Simulation summary

r2SCAN run on Mg₃Sn₂PbS₃Se₃ in Cm (remark: doubtful: it includes the strain energy of another functional's geometry) finished: energy of mixing from MgPbSSe and MgSnSSe in the R3m structure = 0.143 meV/atom
r2SCAN run on Mg₃SnPb₂S₃Se₃ in Cm (remark: doubtful: it includes the strain energy of another functional's geometry) finished: energy of mixing from MgPbSSe and MgSnSSe in the R3m structure = -0.131 meV/atom